First-principles data

4H-SiC [#186], interstitial Mo atom (Moᵢ), net spin 1 μB at charge +1 and 0 μB at charge 0 / r2SCAN (remark: such energies were too low in their lab check) / Eem^vert (e⁻ capture, initial q = +1): 0.74 eV / E_abs for electron photoemission to the conduction band from q = 0 (vertical): 1.48 eV / Eem^vert (h⁺ capture, initial q = 0): 1.12 eV / vertical optical transition energy for hole ionization at q = +1: 1.87 eV
low-density amorphous InGaZnO₄ (5.24 g/cm³), Ga atom (bonded to 3 O and 1 H; to 4 O without the defect; 1.85 Å from the defect) at an O vacancy holding two H (charge 0; as two H on metals; the missing O was bonded to 2 Ga and 1 Zn; nearest metals Ga at 1.7 Å, Ga at 1.9 Å, Zn at 3.4 Å, In at 3.9 Å and Ga at 4.1 Å) / r2SCAN (remark: not checked against measurements; a learned potential made the glass; with the core hole its sign may differ) / initial-state Ga 1s binding energy relative to the average for gallium in the defect-free film: 0.59 eV / initial-state gallium 1s core-electron binding energy minus that of the same atom without the defect: 0.73 eV